Calculated properties

compound	space group	system	theory	substitution energy [eV]
Zr2V3Cr	R-3m	Ta substituting for Zr, 1 in 8	PET-MAD-S 1.6 (machine-learned potential)	-0.37